Simulation summary

compound & symmetry & theory & volume per atom [Å³/atom] \\
\hline
Cr$_7$Ga$_3$ & C2/m & MACE-MPA-0 (machine-learned potential) & 13.0 \\
TiMo$_2$TaSi$_4$ & Pmm2 & PBEsol & 14.6 \\